* RbScGeCl6 (space group P312, no. 149), (11-20) surface, 6.7 Å film: DFT (r2SCAN) mean distance to the nearest neighbour 2.466 Å, distance between the film's outermost nuclei 5.976 Å, shortest distance between two atoms 2.250 Å
* MgCN2 (space group R-3m, no. 166), (11-20) surface, 4.9 Å film: hybrid DFT (HSE06) mean distance to the nearest neighbour 1.426 Å, distance between the film's outermost nuclei 3.345 Å, shortest distance between two atoms 1.213 Å